First-principles data

When Ta2NiSe6 [C2/m] is calculated with r2SCAN+rVV10, the N(EF) including spin-orbit coupling is 0.18 per eV per atom.

When monoclinic Ca₂Ir₂Zn₃Ga [Cm] is calculated with DFT-r2SCAN, the N(EF) including spin-orbit coupling is 0.39 per eV per atom.